- AlHf₂Si₂ (space group #71), +0.8% biaxial strain in the (010) plane: GGA-PBEsol lowest optical phonon at the zone centre (negative if imaginary) 91.09 cm⁻¹
- Ti₂NP (space group #160), on the lattice of Ti2NAs: HSE12 calculated band gap 0.00 eV
- TaFeSrBaO₆ (space group #216): r²SCAN (remark: not the ground state) energy of formation -2.92 eV/atom
- SnSrSSe (space group #25): GGA-PBEsol elastic Debye temperature 234.6 K